Computed values

Q: What does r²SCAN+rVV10 give for polar orthorhombic (Pca21) HfO2 with Lu on 6.25% of the cation sites and compensating vacancies on 1.56% of the O sites (film orientation (111), +2% biaxial strain, Hf30Lu2O63 simulation cell, one quasi-random structure)?
A: The effective coordination number of Lu is 6.3, the average bond length of Lu is 2.229 angstrom, the effective coordination number of Hf is 6.6, the average bond length of Hf is 2.138 angstrom, the effective coordination number of O is 3.4 and the average bond length of O is 2.142 angstrom.

Q: What does DFT-r2SCAN give for Ru substituting for Sc at the coincidence interface of Al3Sc(111) with Ti-terminated TiN(111) (one solute atom per 0.87 nm², matched at 1:4 surface cells, rotated by 0°, TiN strained by -3.4% and -3.4%) (remark: not checked against measurements; an idealized interface, with no sites tried inside the TiN; the conductor would break within itself first)?
A: The E_seg at the TiN fracture surface vs. a bulk Al3Sc substitutional site (negative = bound) is 1.44 eV.

Q: What does PBEsol on rescaled r²SCAN geometries give for a pair of substitutional cobalt (replacing copper) and interstitial oxygen atoms in Cu (copper) [Fm-3m, cubic] (supercell, N_sites = 108) (remark: not checked against measurements; only an order of magnitude, with no vibrational entropy)?
A: The log10 of the equilibrium association constant K = [XY]/([X][Y]) in dilute solution at 100 °C (pair and free-solute concentrations per host atom) is 4.5 and the log10 of the equilibrium association constant K = [XY]/([X][Y]) in dilute solution at 400 °C (pair and free-solute concentrations per host atom) is 2.9.

Task: estimate the DD-PBE0 on HSE06 geometries result for Se on Si's site next to interstitial F in diamond cubic Si [Fd-3m] (charge 0, spin 1/2, about Cs symmetry) (remark: probably depends on the cell's size; sensitive to the k-mesh).
Answer: total net spin on fluorine atoms 0.01 electrons, total net spin on selenium atoms 0.03 electrons and total net spin on silicon atoms 0.95 electrons

Q: What does r²SCAN molecular dynamics give for the recoil ejection of O from the surface of monoclinic-phase WO3(001) without adsorbates (outermost O atom with 1 O-W bond to the surface, 8.301 eV recoil along the outward surface normal, 1.08 nm² cell, 0 K, single trajectory)?
A: The kinetic energy of the oxygen atom's motion normal to the surface at 5.83 fs into the trajectory is 4.95 eV, the kinetic energy of the oxygen atom's motion normal to the surface at 14.12 fs into the trajectory is 2.21 eV, the kinetic energy of the oxygen atom's motion normal to the surface at 26.5 fs into the trajectory is 0.96 eV and the kinetic energy of the oxygen atom's motion normal to the surface at 43.75 fs into the trajectory is 0.52 eV.

Task: estimate the r²SCAN+rVV10 result for the reaction Si-O + HCl → Si-Cl + H-O of one molecule with one Si-O bond in B/P co-doped amorphous silica (3 B and 2 P per 14 Si, Si28B6P4O75 supercell) (TS for attack on Si with 4 O ligands, at one bond of length 1.62 Å selected for a low transition state, leaving O attached to 2 Si at 137° relative to the bond) (remark: the glass is a bond-switching model; a higher saddle may lie on the way).
Answer: partial charge of the attacked silicon from Bader analysis 3.21 e, Bader effective charge of the departing O atom -1.54 e, QTAIM charge of the molecule's Cl atom -0.72 e and QTAIM charge of the transferred H atom 0.66 e

Q: What does DFT-r2SCAN give for rocksalt-structured AlN with 8.33% of its cation sites taken by Be and 8.33% by Si (0 GPa, Al40Be4Si4N48 quasirandom supercell, single configuration) (remark: the same calculation in r2SCAN+rVV10 missed its lab check)?
A: The total energy difference with respect to the wurtzite phase is 409.3 meV per formula unit.

Q: What does DFT-r2SCAN give for cleavage along the (100) plane of ZnTe (zinc telluride) [F-43m, cubic] (remark: this method missed its lab check; the clean faces are a reconstruction, which may need heat to form; may depend on the slab's thickness; leaves out plastic flow and lattice trapping)?
A: The lowest mode-I Griffith critical stress intensity K_G among all crack-front directions is 0.245 MPa m^0.5 and the Griffith fracture toughness K_Ic (max. over crack front orientations) is 0.251 MPa m^0.5.

Task: estimate the DFT-HSE06 result for a pair made of substitutional gallium on the aluminum site and an oxygen-site vacancy in alpha-aluminum(III) oxide [R-3c, rhombohedral] (spin magnetic moments of 1 and 0 μB in charge states -1 and -2, respectively) (remark: such values missed their lab check).
Answer: ΔE_rel at q = -1, initial geometry q = -2 1.50 eV, S_HR in charge state -1, from the geometry of charge state -2 43, effective harmonic phonon energy of the q = -1 potential energy curve in the -1/-2 configuration coordinate diagram 28 meV, ΔE_rel at q = -2, initial geometry q = -1 1.46 eV, S_HR in charge state -2, from the geometry of charge state -1 40 and effective harmonic phonon energy of the q = -2 potential energy curve in the -1/-2 configuration coordinate diagram 29 meV

Q: What does transition-state theory on HSE06-D3(BJ)//r²SCAN+rVV10 with a ωB97M-V cluster correction give for the etch step (*Ge)2GeF2 + HF(g) + HF(g) → (*Ge)GeF3 + *GeH + HF(g) (HF breaking the Ge-Ge back bond, with a second HF as the proton's relay; once the site has reacted with 1 HF) on Ge(100)-2×1 with the dangling bond of every dimer atom saturated by one H (computational cell spanning 1.28 nm² in the surface plane) (remark: r2SCAN+rVV10 missed its lab check on barriers; a lower path may exist)?
A: The log10 of the forward rate constant (s⁻¹) at 25 °C, starting from the adsorbed reactant is -25.2, the log10 of the forward rate constant (s⁻¹) at 250 °C, starting from the adsorbed reactant is -8.8 and the log10 of the forward rate constant (s⁻¹) at 600 °C, starting from the adsorbed reactant is -0.1.

Task: estimate the DD-PBE0 result for F on O's site in amorphous In-Zn oxide (In:Zn = 5:1) (at an O site originally bonded to Zn at 1.87 Å, Zn at 1.91 Å, In at 2.03 Å) (remark: a learned potential made the glass; not checked against measurements; one site in one model).
Answer: Fermi level, counted upwards from the conduction band minimum, at which the ion takes two electrons and parts into a neutral O vacancy and a distant ion (charge +1) 0.67 eV

Task: estimate the harmonic transition-state theory on r²SCAN+rVV10//rev-vdW-DF2 result for the reaction MoH2Cp2* + H* → MoHCp2* + H2* on Mo(110) (remark: the same calculation in rev-vdW-DF2 missed its lab check on barriers; an adsorbate's ring lies on the surface, and has nearly left its metal; the barrier may be far too high, as the path may not begin at the reactant's lowest pose; probably too high; only an estimate, as no saddle converged).
Answer: log10 of the site-normalized forward rate constant in s⁻¹ at unit coverages, 200 °C -16.6, log10 of the site-normalized forward rate constant in s⁻¹ at unit coverages, 300 °C -10.8, log10 of the site-normalized forward rate constant in s⁻¹ at unit coverages, 400 °C -6.8 and log10(k_rev/s⁻¹) at 300 °C, per site at unit coverages -3.8